DFT results

The reaction Mg-O + H2O → Mg-OH + H-O of one molecule with one Mg-O bond in non-crystalline MgSiO₃ (at one 1.97 Å bond picked for a low transition state and for a low product, with the attacked Mg bonded to 4 O, and the leaving O to 1 Si and 2 Mg at angles of 91° and 141° to the bond) was studied in PBE0-D3(BJ) on r2SCAN+rVV10 geometries (remark: not checked against measurements; a learned potential made the glass; other bonds change too; the search is unsure in glasses with a metal), where its insertion energy of the intact molecule from the gas phase to a site beside the bond in the empty glass equals -1.50 eV. (cyclopentadienyl)tris(dimethylamido)hafnium adsorbed on a full inhibitor layer of butylphosphonic acid (bound by BuPO3H2 + OH* → PC4H10O3* + H2O; 3.4 per nm²) on a-SiO₂ with an OH site density of 4.1 sites/nm² (at a gas pressure of 10 Pa, in a 1.45 nm² simulation cell) was studied in transition-state theory on ωB97M-V//r2SCAN+rVV10 (remark: not checked against measurements; one patch of a glass that a learned potential made; the slab has a lower form; with estimated vibrations), where its log10 of the fractional coverage of physisorbed or chemisorbed intact molecules in equilibrium with the gas at 250 °C, not counting reactions equals -8.1.